Simulation summary

| formula | symmetry | system | functional | remark | result | measured |
|---|---|---|---|---|---|---|
| ordered PtS$_{1.25}$Te$_{0.75}$ | Pm | S$_{i}^{×}$ center, 24-atom supercell, elemental reference states | PET-OMat-S (machine-learned potential) | doubtful: it includes the strain energy of another functional's geometry | defect formation energy 1.6 eV | - |
| TiHf$_{2}$Se$_{6}$ | - | V$_{Ti}^{×}$ center in a sheet, supercell of 36 atoms | optB86b-vdW | - | work function 6.2 eV | - |
| NiCo$_{8}$Fe$_{2}$Mn(010) surface | Cmm2 | film thickness 10.5 Å | DFT-HSE06 | - | net moment 2.2 μB per atom | - |
| GaBNP | - | Zn substituting for Ga in a sheet, 1 in 8 | DFT (LDA) | doubtful | work function 5.9 eV | - |
| Al$_{4}$Ga$_{3}$P$_{2}$As$_{5}$ | R3m | Se$_{As}$ center (site 1 of 5), site fraction 1/15 | DFT-HSE06 | - | substitution energy 0.8 eV | - |
| GaCuNb$_{4}$C$_{2}$ | P$\bar{6}$m2 | - | MACE-MPA-0 (machine-learned potential) | without LO-TO splitting | top optical phonon 515 cm⁻¹ | - |
| Sn$_{3}$Yb(111) surface | Pm$\bar{3}$m | film thickness 5.3 Å | DFT-PBEsol | - | surface energy 0.6 J/m² | - |
| Al$_{2}$Ni$_{3}$Ca | P6/mmm | Sr$_{Ca}$ center, site fraction 1/6 | DFT-PBEsol | - | substitution energy 0.5 eV | - |
| SnAl$_{2}$O$_{5}$ | Cmcm | V$_{O}^{×}$ center (next to 2 Al and 1 Sn), 48-atom supercell, elemental reference states | DFT-PBEsol | - | defect formation energy 3.8 eV | - |
| Pt$_{3}$IrSc$_{2}$ | R$\bar{3}$m | - | DFT-HSE06 | - | volume 17 Å³ per atom | - |
| NaCuZrTe3 | Pnma | - | HISS | - | calculated smallest direct gap 0.886 eV | - |
| hcp aluminium(10$\bar{1}$1) surface | P6$_{3}$/mmc | film thickness 10.9 Å | DFT-HSE06 | - | work function 4.1 eV | Al (Fm-3m): work function 4.25 eV |
| Mn3Pt2Ni5 | Pmmm | (110) surface, 6.3 Å film | DFT-r2SCAN | - | surface energy 1.9 J/m² | - |
| In$_{5}$Pt(100) surface | I4/mcm | film thickness 10.5 Å | rev-vdW-DF2 | - | density of states within about 0.2 eV of the Fermi level 0.536 states/eV per atom | - |
| In$_{2}$AuNiPd | P3m1 | - | DFT-r2SCAN | - | density of states within about 0.4 eV of the Fermi level 0.439 states/eV per atom | - |
| RuCr$_{3}$V$_{4}$ | Pmmm | - | DFT-HSE06 | - | energy of formation 0.1 eV per atom | - |
| GaNiRhMn | F$\bar{4}$3m | - | MACE-MPA-0 (machine-learned potential) | - | lowest optical phonon at the zone centre (negative if imaginary) 172.7 cm⁻¹ | - |
| Al$_{3}$NiPt | P3m1 | - | rev-vdW-DF2 | - | density of states within about 0.4 eV of the Fermi level 0.240 states/eV per atom | - |
| CaMn2NP | Cmcm | (100) surface, 7.1 Å film | DFT-PBEsol | - | surface energy 2.0 J/m² | - |
| Ba2ScO4 | I4/mmm | (100) surface, 8.3 Å film | DFT-r2SCAN | - | surface energy 0.8 J/m² | - |
| C15 Co$_{2}$Nb | - | Rh$_{Nb}$ center, site fraction 1/8 | SevenNet-l3i5 (machine-learned potential) | - | substitution energy -0.4 eV | - |
| Fr$_{2}$Te$_{3}$(110) surface | Cmc2$_{1}$ | film thickness 13.9 Å | DFT-r2SCAN | - | surface energy 0.1 J/m² | - |
| SnGa$_{2}$Pt$_{7}$(100) surface | I4/mmm | film thickness 4.0 Å | DFT-HSE06 | - | work function 5.0 eV | - |
| Pt2Ni12Si7 | P-6 | - | DFT-PBEsol | - | density of states within about 0.4 eV of the Fermi level 0.453 states/eV per atom; shear modulus (Hill average) 68.83 GPa; Young's modulus (Hill average) 187.1 GPa; elastic constant C11 346.3 GPa; elastic constant C12 188.7 GPa; elastic constant C13 194.1 GPa | - |